Calculations on Ca<sub>3</sub>NbO<sub>4</sub> (P2/c) with SevenNet-l3i5 (machine-learned potential) yield a softest optical mode frequency at q = 0 (negative if unstable) of -173.0 cm^-1.
With PET-OMAD-S (machine-learned potential), we obtain for ordered Zn<sub>0.5</sub>Cd<sub>0.25</sub>Hg<sub>0.25</sub>S<sub>0.75</sub>Se<sub>0.25</sub> (Pm) (-1.2% biaxial strain in the (001) plane) a softest optical mode frequency at q = 0 (negative if unstable) of 24.77 cm^-1.
Calculations on ZrNbSb (I4/mmm) with PET-OMat-S (machine-learned potential) yield a softest optical mode frequency at q = 0 (negative if unstable) of 84.69 cm^-1.
With HSE06, we obtain for AgAl<sub>4</sub> (I4/mmm) a softest optical mode frequency at q = 0 (negative if unstable) of 61.21 cm^-1.